tetragonal BaPd2In2 (space group I4/mmm)
functional: DFT-r2SCAN
5p-projected electron count per Ba site in the occupied bands: 6.0
Ba 5p-band center vs. EF (occupied states): -13.81 eV
4d-projected electron count per Pd site in the occupied bands: 9.4
Pd 4d-band center vs. EF (occupied states): -2.84 eV
5s-projected electron count per In site in the occupied bands: 1.3
In 5s-band center vs. EF (occupied states): -5.66 eV

monoclinic Fe2Mo2O7(SeO3)2·H2O (space group C2/c)
functional: r2SCAN+U
4p-projected electron count per Se site in the occupied bands: 2.1
normalized first moment of the occupied Se 4p projected density of states about the VBM: -4.63 eV
2p-projected electron count per O site in the occupied bands: 4.9
normalized first moment of the occupied O 2p projected density of states about the VBM: -2.72 eV

tetragonal FrK2VO4 (space group I-42m)
functional: r2SCAN+U
3p-projected electron count per K site in the occupied bands: 6.0
normalized first moment of the occupied K 3p projected density of states about the VBM: -11.88 eV
3d-projected electron count per V site in the occupied bands: 3.0
normalized first moment of the occupied V 3d projected density of states about the VBM: -2.39 eV
2p-projected electron count per O site in the occupied bands: 5.0
normalized first moment of the occupied O 2p projected density of states about the VBM: -1.35 eV

monoclinic CsAlP2O7 (space group P2_1/c)
functional: DFT-r2SCAN
2p-projected electron count per O site in the occupied bands: 5.1
normalized first moment of the occupied O 2p projected density of states about the VBM: -3.02 eV